Calculations on substitutional Ta on Ru sites at the Σ3 (111)[1-10] STGB in CsCl-structured RuAl (1.62 solute atoms per nm²) with GGA-PBEsol (remark: not checked against measurements) yield a segregation energy from the same sort of site in bulk RuAl (negative if bound) (most stable site) of -0.51 eV.